atomic O adsorbed on Ru(10-15) precovered with 2.2 tmm per nm² (1.35 nm² cell, tmm: trimethylenemethane) was studied in rev-vdW-DF2 (remark: this method missed its lab check on clean surfaces; the layer rearranges into a lower form than its reference; the search may have missed a lower arrangement of the layer), where its E_f (vs. H₂O(g), H₂(g)) equals -0.86 eV and its adsorption energy penalty vs. the clean surface (positive = weaker binding) equals -0.09 eV.
Within r²SCAN+rVV10//rev-vdW-DF2, Al(C₂H₅)₂ adsorbed on Al/Cu-terminated θ-CuAl₂(101) (remark: the same calculation in rev-vdW-DF2 missed its lab check) is found to have a formation energy with Al(s), CH₄(g) and H₂(g) as reference states of 2.20 eV.
Within HISS, Ga-site Si near the a-SiO₂/a-InGaZnO₄ interface (1.8 Å into the amorphous InGaZnO4 from interface 2, at a site bonded to 5 O, Fermi level at the VBM of amorphous InGaZnO4, against Si and α-Ga) (remark: one site in one model; not converged with the cell's size; a hybrid's energy for a metal is a doubtful reference; not checked against measurements) is found to have a ΔE_f, charge state +1 of -4.78 eV.
an O vacancy in amorphous SnO2 (mean over sites, Fermi level at the conduction band minimum, against ½O2) was studied in HISS (remark: a learned potential made the glass; not checked against measurements; some of its traps are shallow in r2SCAN, and may ionise in a larger cell; at some sites another trap is over 1 eV lower), where its ΔE_f (charge 0) equals 3.57 eV.